Zr₂CoNiSb₂(1 1 0) surface (space group No. 122), 6.4 Å slab
functional: HSE
calculated bandgap: 0.00 eV

Ba₄Au₃ (space group No. 166)
functional: r²SCAN+rVV10
calculated bandgap: 0.00 eV